Within BEEF-vdW, monoclinic In5Al3N8 (Cm, monoclinic) is found to have a volume per atom of 13.9 Å³ per atom.